Simulation summary

amorphous SiO2 with 4.1 OH/nm², reaction O-H* + Ta(NtBu)(NMe2)3 → O-Ta(NtBu)(NMe2)2* + HNMe2 (Ta(NtBu)(NMe2)3 = (tert-butylimido)tris(dimethylamido)tantalum), supercell area of 1.45 nm²
functional: rev-vdW-DF2//r2SCAN+rVV10
remark: r2SCAN+rVV10 missed its lab check on barriers; a lower path may exist; one patch of a glass that a learned potential made; the saddle may be that of another motion; the slab has a lower form
barrier height measured from the adsorbed state: 0.11 eV
ETS relative to the separated reactants: -1.20 eV

InGaZnO4 (amorphous), O atom (bonded to 2 Ga and 2 Zn; 2.63 Å from the defect) at an O vacancy (charge +2; the missing O was bonded to 1 In, 1 Ga and 2 Zn; nearest metals Zn at 1.9 Å, Ga at 2.4 Å, Zn at 2.5 Å, In at 2.6 Å and Ga at 3.4 Å)
functional: HSE06 on r2SCAN geometries
remark: such values missed their lab check; a learned potential made the glass; includes a lasting rearrangement of the glass
C_Q (e²qQ/h) of ¹⁷O: 4.17 MHz